Computed values

According to r²SCAN+rVV10, CaLa<sub>2</sub>BiN (#123) has an unscreened Drude ħω_p of 4.32 eV, a smallest eigenvalue of the unscreened plasma frequency tensor of 4.23 eV, a lowest plasmon frequency of 1.90 eV, a transparency window width above the plasmon energy of 0.00 eV, a solar absorptance of an opaque sample of 53 % and a T<sub>vis</sub> of a 10 nm film of 74 %.
At the r²SCAN + SOC level, CaBeF<sub>4</sub> (calcium fluoroberyllate) (#88) shows a VB spin splitting of 0.00 meV, a valence-band linear Rashba/Dresselhaus spin-splitting coefficient of 0.00 eV Å, a conduction-band spin splitting of 0.00 meV and a linear spin-splitting coefficient of the conduction band of 0.00 eV Å.
According to r2SCAN meta-GGA, FeCu6Zn12 (R-3) has a V/N of 13.2 Å^3/atom.
According to r2SCAN meta-GGA, CsNiH<sub>3</sub> (#194) has a shortest Ni–H distance of 1.68 angstrom and a shortest Cs–H distance of 3.15 angstrom.
According to r2SCAN meta-GGA, Ba<sub>2</sub>DyOsO<sub>6</sub> (#225) has an energy separation to the next valence band of the same spin of 0.33 eV.
According to r²SCAN+U, CoPO<sub>4</sub> (cobalt(III) phosphate) (#33) has an electron occupation of the 3d subshell per cobalt atom of 6.8, a VBM-referenced center of mass of the occupied Co 3d partial DOS of -4.24 eV, an electron occupation of the 3p subshell per phosphorus atom of 1.0, a VBM-referenced center of mass of the occupied P 3p partial DOS of -4.95 eV, an electron occupation of the 2p subshell per oxygen atom of 5.1 and a VBM-referenced center of mass of the occupied O 2p partial DOS of -2.76 eV.
At the r²SCAN+U+rVV10 level, K<sub>3</sub>Ti<sub>2</sub>Cl<sub>9</sub> (#36) shows a m*<sub>h</sub>,b of 4.2 mₑ and a hole effective mass along the a axis of 7.0 mₑ.
At the HSE06 hybrid DFT level, LiBa<sub>2</sub>B<sub>5</sub>O<sub>10</sub> (#11) shows a calculated bandgap of 6.67 eV.
At the r2SCAN meta-GGA level, Ca3ZrSi2O9 (P21/c) shows an elastic constant C<sub>46</sub> of -0.1 GPa.
At the r2SCAN meta-GGA level, Li<sub>2</sub>O<sub>2</sub> (lithium peroxide) (#62) shows a conduction-band effective mass along b of 0.28 mₑ and an effective electron mass in the a direction of 15 mₑ.
According to r²SCAN+rVV10, C<sub>10</sub>H<sub>10</sub>Na<sub>2</sub>O<sub>8</sub>S<sub>2</sub> (#14) has an elastic constant C<sub>44</sub> of 23.0 GPa, an elastic constant C<sub>55</sub> of 7.0 GPa, an elastic constant C<sub>66</sub> of 6.0 GPa, an elastic constant C<sub>15</sub> of -5.5 GPa, an elastic constant C<sub>25</sub> of -5.4 GPa and an elastic constant C<sub>35</sub> of -4.7 GPa.
At the r2SCAN meta-GGA level, Gd<sub>3</sub>Pt<sub>4</sub> (#148) shows a density of states at the Fermi level of 0.36 per eV per atom.